{"compound": "Sr4AuZn", "space_group": "P4/mmm", "method": "DFT (r2SCAN)", "enthalpy of formation [eV atom⁻¹]": -0.33}
{"compound": "Cr(SO4)F", "space_group": "No. 2", "method": "r²SCAN+U", "enthalpy of formation [eV atom⁻¹]": -2.04}
{"compound": "NaCoSeS", "space_group": "No. 160", "method": "DFT (r2SCAN)", "enthalpy of formation [eV atom⁻¹]": -0.74}
{"compound": "SrCoZnP", "space_group": "No. 129", "method": "r²SCAN+rVV10", "enthalpy of formation [eV atom⁻¹]": -0.58}
{"compound": "NaOsBr5", "space_group": "No. 15", "method": "r²SCAN+rVV10", "enthalpy of formation [eV atom⁻¹]": -0.61}
{"compound": "Ba3Ru2OsO9", "space_group": "R-3m", "method": "DFT (r2SCAN)", "enthalpy of formation [eV atom⁻¹]": -2.02}
{"compound": "Pd2Pt2Au3", "space_group": "C2/m", "method": "DFT (r2SCAN)", "enthalpy of formation [eV atom⁻¹]": -0.01}
{"compound": "C7H7ClN2O3", "space_group": "C2/c", "method": "r²SCAN+rVV10", "enthalpy of formation [eV atom⁻¹]": -0.32}